CuAlTe₂ (copper aluminum telluride) [I4̄2d] | HSE06+D3 | net magnetic moment: 0.00 μB/atom